DFT results

| Crystal | Case | Method | Remark | Lowest stable charge [e] |
|---|---|---|---|---|
| beta-SiC | P interstitial (P<sub>i</sub>) | r2SCAN with HSE06 band edges | a lower state may be missing | 0.00 |